We ran DFT-LDA on tetragonal TiTaRuCo (110) in #99 (film 8.6 angstroms in thickness) (remark: doubtful: it includes the strain energy of another functional's geometry) and found that its E<sub>surf</sub> is 2.68 J m-2.